Simulation summary

We ran r2SCAN+rVV10 on Ba-doped monoclinic HfO₂ (P21/c) with Ba on 3.12% of cation sites and charge-compensating vacancies on 1.56% of O sites (on a (111) polar-phase template at -2% epitaxial strain, in its own energetically favored orientation, one Hf₃₁BaO₆₃ quasirandom configuration) (remark: the monoclinic phase is strongly distorted) and found that its mean Bader charge of Ba is 1.54 e, its mean Bader charge of Hf is 2.72 e and its mean Bader charge of O is -1.36 e.
We ran r2SCAN+rVV10 on t-ZrO₂:Ba (P42/nmc) with 3.12% Ba on the cation sublattice and 1.56% charge-compensating V_O on the O sublattice (on a (111) polar-phase template at -3% epitaxial strain, in its own energetically favored orientation, one Zr₃₁BaO₆₃ quasirandom configuration) (remark: the tetragonal cell is distorted, and is tetragonal only on average) and found that its mean Bader charge of Ba is 1.53 e, its mean Bader charge of Zr is 2.68 e and its mean Bader charge of O is -1.34 e.